Computed values

Crystal, Space group, System, Theory, Remark, ⁹¹Zr isotropic hyperfine coupling constant [MHz]
ordered Hf0.5Zr0.5O2, "Pc, No. 7", "Hf-site Ti complexed with O-site C (Ti(Hf)–C(O)), polar orthorhombic phase, Hf and Zr in alternate (001) planes, charge +1, spin 1/2, on the O site with 2 Hf and 1 Zr at a mean 2.11 Å, about C1 symmetry, nucleus: Zr with 6 O at 2.03 to 2.28 Å and 1 C at 2.59 Å, 2.59 Å from the atom with the most spin", HSE06, hardly checked against measurements for such a metal; this charge is never the stable one; the isotropic part is numerically unsure by about 3 MHz; the isotropic part lacks core polarization, -71.4
monoclinic ZrO2, P21/c, "Nb on Zr's site next to a vacancy of O, charge +2, spin 1/2, on the O site with 3 Zr at a mean 2.09 Å, about C1 symmetry, nucleus: Zr with 7 O at 2.05 to 2.28 Å, 3.4 Å from the atom with the most spin", PBEsol on HSE06 geometries, hardly checked against measurements for such a metal; the isotropic part is numerically unsure by about 3 MHz; the isotropic part lacks core polarization, -14.8
zircon-type O4SiZr, -, "missing O atom complexed with Si-site Al (v(O)–Al(Si)), charge 0, spin 1/2, about Cs symmetry, nucleus: Zr with 8 O at 2.12 to 2.28 Å, 3.63 Å from the atom with the most spin", HSE06, the isotropic part is numerically unsure by about 3 MHz; the isotropic part lacks core polarization, -14.3